First-principles data

According to RPBE//r2SCAN+rVV10, the reaction Zn* + Cl* + Htfac(g) → Zn(tfac)* + HCl(g) (tfac = trifluoroacetylacetonate) at a top Zn atom (originally bonded to 4 Cl) on δ-ZnCl$_{2}$ (100) slab (cell area 1.82 nm²) (remark: not checked against measurements) has a ligand uptake energy (negative = exothermic) of 1.14 eV.
According to LAK on r2SCAN geometries, a Ga atom (bonded to 5 O; 2.71 Å from the defect) at interstitial H (charge -1; as a hydroxyl; nearest metals Ga at 2.6 Å, Ga at 2.6 Å, Ga at 2.7 Å, Ga at 2.8 Å and Ga at 3.0 Å) in non-crystalline In-Ga oxide of metal composition In:Ga = 1:5 (remark: such values missed their lab check; a learned potential made the glass; metals trap two of the electrons, and in HSE06 such forms are almost never as stable as charge +1; includes a lasting rearrangement of the glass) has a ⁷¹Ga quadrupolar coupling constant C_Q of -15.7 MHz.
At the RPBE ΔSCF on r2SCAN+rVV10 geometries level, a C atom (bonded to 3 H and Si; one of 2 alike) of intact adsorbed SiMe2Cl2 on bare Ru(0001) (coverage 0.99 per nm²) (remark: not checked against measurements; at best metastable, as a reacted form is lower; the hole is probably overscreened in this small cell) shows a core-level C 1s binding-energy shift (relative to C bonded to 3 H and Si in gaseous SiMe2Cl2, after adding the adsorbate-free surface's work function) of -0.87 eV.
At the HSE06 on r2SCAN geometries level, an O atom (bonded to 3 In and 1 Ga; 2.46 Å from the defect) at an O vacancy holding two H (charge +2; as one H on metal and a hydroxyl; the missing O was bonded to 2 In and 1 Ga; nearest metals Ga at 1.8 Å, In at 2.0 Å, In at 2.3 Å, In at 3.2 Å and In at 3.5 Å) in amorphous In-Ga-Zn oxide (In:Ga:Zn = 10:1:1) (remark: such values missed their lab check; a learned potential made the glass) shows a ¹⁷O quadrupole coupling constant (C_Q) of -4.17 MHz.
According to PBE0-D3(BJ) on r2SCAN+rVV10 geometries, the reaction Mg-O + HCl → Mg-Cl + H-O of one molecule with one Mg-O bond in amorphous MgSiO3 (at one 2.35 Å bond picked as typical, with the attacked Mg bonded to 6 O, and the leaving O to 1 Si and 3 Mg at angles of 79°, 113° and 126° to the bond) (remark: the same calculation in r2SCAN+rVV10 missed its lab check on reaction energies; a learned potential made the glass; other bonds change too; the search is unsure in glasses with a metal; the molecule splits at another bond first) has an energy of the product minus that of the free molecule plus the empty glass of 0.65 eV.
According to r²SCAN, heavily Bi-doped GaN (P6₃mc) at a doping level of 6.1×10²⁰ cm⁻³ (1.39% of N replaced) (periodic neutral impurities, r2SCAN lattice of the undoped host, spin-orbit coupling neglected) (remark: not checked against measurements) has a conduction-band velocity normalised to the undoped value, after correction for supercell folding, at the energy to which one electron per dopant would fill the band of 0.99, a spectral weight of the unfolded conduction band at the level corresponding to one electron per dopant of 94 %, a Bi-projected weight of the conduction band at the E$_{F}$ expected for one electron per dopant of 0.7 % and a projected weight of the undoped conduction band on the atom to be replaced, at the level one electron per dopant would reach of 0.9 %.
According to r2SCAN molecular dynamics, one impact of a neutral 25 eV Ar atom on initially bare TiN(100), after adding 8.4 Cl per nm² (incident at 0° to the surface normal, trajectory 1.36 Å from Cl (height 2.2 Å above the top) and 1.01 Å from N (depth 0.3 Å below the top), 0 K slab) (remark: not checked against measurements; one trajectory, not a mean) has an exit energy of the reflected Ar of 2.54 eV, an E$_{f}$/E$_{i}$ of the scattered Ar of 10.2 %, an outgoing angle of the reflected argon atom with respect to the surface normal of 18 deg and a scattering angle of reflected Ar relative to the incident direction of 162 deg.
At the HSE06 ΔSCF on r2SCAN+rVV10 geometries level, a surface O atom (bonded to 3 Hf; 4.7 Å below the adsorbate-free surface's top heavy atom; one of 2 alike) beside intact adsorbed MgCp2 on fluorinated monoclinic HfO$_{2}$($\bar{1}$11) surface (18.3 F/nm²) (surface coverage 0.76 nm⁻²) (remark: its lab check passed, but had no case like this; the surface is metastable, as it has a lower form; partly dissociated, with a bond stretched by over 18%; a bond of the surface opens) shows a BE(O 1s) relative to E$_{vac}$ of the surface prior to adsorption (single-line experimental calibration) of 537.48 eV and an O 1s binding energy shift relative to the substrate peak of -0.46 eV.
According to HSE06 ΔSCF on r2SCAN+rVV10 geometries, a Si atom (in CH5OSi; bonded to H, O and C, and to O of the surface) of the adsorbed product of the step O-SiHMe(OEt)* + H2O → O-SiHMe(OH)* + EtOH (earlier: SiHMe(OEt)2 binds at O-H and loses OEt as EtOH) on amorphous SiO$_{2}$ with 4.1 OH groups/nm² (surface coverage 0.69 nm⁻²) (remark: its lab check passed, but had no case like this; one small patch, and a learned potential made the glass; the surface is metastable, as it has a lower form; the product may have lower forms) has a BE(Si 2p3/2) relative to E$_{vac}$ of the surface prior to adsorption (single-line experimental calibration) of 107.73 eV and a Si 2p3/2 binding energy shift relative to the substrate peak of -1.19 eV.
According to LC-ωPBE-D3(BJ)/SMD//B3LYP-D4, the Ge-Ge bond oxidation by aqueous H$_{2}$O$_{2}$ in wet etching of germanium (modeled as a GeH$_{2}$(GeH$_{3}$)-GeH$_{3}$ cluster) (1 extra explicit H2O, 1 M etchant, one-step oxidation) (remark: this method missed its lab check; ωB97M-V's barriers for Ge and SiGe are far above those from measured etch rates) has a Gibbs energy of activation at 25 °C taken as the largest increase from the reactants or any preceding minimum of 204.9 kJ/mol and a per-bond log10 TST rate (rate in s⁻¹) for 1 M etchant at T = 25 °C of -23.1.
According to RPBE on r2SCAN geometries, a Ga$_{\mathrm{N}}$ center in VN (P$\bar{6}$m2) (remark: not checked against measurements) has a heat of solution of gallium (references: bulk Ga, N$_{2}$) of 8.01 eV.
According to LC-ωPBE-D3(BJ)/SMD//B3LYP-D4, the aqueous scission of the tantalum–oxygen bond in TaO(OH)$_{2}$-OTaO(OH)$_{2}$ (a molecular model for Ta$_{2}$O$_{5}$) by HF in the presence of H$_{3}$O⁺ (via initial addition of the incoming ligand to the metal, 1 M etchant as a preformed complex, 3 added explicit waters) (remark: this method missed its lab check; includes the metal's uptake of water; the metal may hold too few waters; forms with a further bridge, which can be much lower, were left out) has a G(reactant complex) − G(separated reactants) at 25 °C of -118.3 kJ/mol.